Calculated properties

A Zn-on-Rh substitution (Zn_{Rh}) in Rh₂Pt₉Au (P4/mmm) (1 of 4 replaced) was studied in vdW-DF2, where its density of states within about 0.4 eV of the Fermi energy equals 1.550 states/eV per atom.

the CaBe₂N₂ (100) surface (I4/mcm) (film thickness 8.3 Å) was studied in PBEsol, where its calculated band gap equals 2.03 eV.

Within PBEsol, ordered K₁.₅Na₁.₅Bi (P3m1) is found to have a calculated HOMO-LUMO gap of 0.000 eV.

Within HSE06, a neutral Te antisite on the Se site (Te_{Se}) in LaAgSeTe (P2₁/c) (relative to the pure elements, supercell of 32 atoms) is found to have a formation energy of 0.85 eV.

A neutral Zr vacancy (next to 6 S) in Hf3Zr2S6Se4 (P3m1) (45-atom cell, from the pure elements) was studied in r²SCAN+rVV10 (remark: doubtful: it includes the strain energy of another functional's geometry), where its formation energy equals 7.77 eV.

ZrAgAl (P63/mmc) was studied in rev-vdW-DF2, where its density of states within about 0.2 eV of the Fermi energy equals 0.899 states/eV per atom.

Within PBEsol, SrMnPdAs₂ (I-4m2) is found to have a bulk elastic modulus of 66 GPa.

Within r2SCAN, Pb5Se2Te3 (I4/mmm) is found to have an enthalpy of formation of -0.56 eV/atom.

A (001) film of NiPt (about 8 Å thick, with Fe for the outermost Ni) was studied in r2SCAN, where its electron work function equals 5.23 eV.

A Sn-on-Pb substitution (Sn_{Pb}) (8-fold site) in Th₅Pb₄ (P6₃/mcm) (1 of 16 replaced) was studied in r²SCAN+SOC, where its density of states within about 0.4 eV of the Fermi energy equals 0.756 states/eV per atom.

Within HSE06, the (110) surface of Sr3Cu2Ge3 (Cmcm) (7.9 Å film) (remark: doubtful: it includes the strain energy of another functional's geometry) is found to have a γ_surf of 0.85 J/m².

A Hf-on-Bi substitution (Hf_{Bi}) (site 2 of 2) in Y₃BiO₇ (P-1) (1 of 4 replaced) was studied in HSE06, where its length of lattice vector a equals 6.456 angstrom, its lattice parameter b equals 6.489 angstrom, its c-axis lattice parameter equals 7.598 angstrom, its average distance from the dopant site to its 6 nearest neighbors equals 2.087 angstrom and its volumetric strain based on volume per atom equals -0.716 %.

An As-on-P substitution (As_{P}) (next to 1 B) in GaAlBP₃ (P3m1) (1 of 27 replaced) was studied in HSEsol, where its calculated largest eigenvalue gap in the neighborhood of the Fermi level equals 1.562 eV and its calculated HOMO-LUMO gap equals 1.562 eV.

Within optB86b-vdW, the ZrNiSi (001) surface (I4/mmm) (film thickness 12.9 Å) is found to have an electron work function of 3.20 eV.

Within r2SCAN, TiSi2NbC4 (P3m1) is found to have a density of states within about 0.4 eV of the Fermi energy of 0.259 states/eV per atom.

Within LDA, the (11-20) surface of TaCoNiSi3 (R3m) (5.8 Å film) (remark: doubtful: it includes the strain energy of another functional's geometry) is found to have a γ_surf of 2.43 J/m².

Within r2SCAN, a neutral Mg antisite on the Ir site (Mg_{Ir}) in MgTaIr₂ (P4/mmm) (32 atoms per supercell) is found to have a density of states within about 0.4 eV of the Fermi energy of 0.534 states/eV per atom.

Within r2SCAN, a Lu-on-Ba substitution (Lu_{Ba}) in Na₃Ba₃SbBi₂ (P31m) (1 of 9 replaced) is found to have a substitution energy E_sub of 1.99 eV.

A neutral Co monovacancy (V_{Co}) in Co₂Pd₃ (R-3m) (35 atoms per supercell) was studied in PBEsol+DMFT, where its long-time d-shell moment in the paramagnet (maximum over sites) equals 1.812 Bohr magnetons and its largest instantaneous d-shell magnetic moment equals 1.975 Bohr magnetons.

Within HSE06, TiNbMo4Ru2 (R-3m) (remark: doubtful: it includes the strain energy of another functional's geometry) is found to have an enthalpy of formation of 0.06 eV/atom.

A neutral Pd antisite on the Al site (Pd_{Al}) (13-fold site) in LaRuPd₂Al₄ (R-3m) (32 atoms per supercell) was studied in r²SCAN+SOC, where its density of states within about 0.4 eV of the Fermi energy equals 0.400 states/eV per atom.

Within PBEsol, an Au-on-Co substitution (Au_{Co}) in NpCo₂ (Fd-3m) (1 of 16 replaced) (remark: doubtful) is found to have a spin polarization near EF of 51.66 % and a net μ_spin per cell of 17.33 Bohr magnetons.

Within LDA, a neutral Fe vacancy in CrFe4Rh (F-43m) (24-atom cell, from the pure elements) (remark: doubtful: it includes the strain energy of another functional's geometry) is found to have a formation energy of 1.91 eV.

A Sb-on-Si substitution (Sb_{Si}) in Fe₂Si (P-3m1) (25% Sb-doped) was studied in PBEsol, where its density of states within about 0.4 eV of the Fermi energy equals 0.750 states/eV per atom, its spin polarization near EF equals 17.45 %, its net μ_spin per cell equals 9.113 Bohr magnetons and its largest on-site spin moment equals 2.564 Bohr magnetons.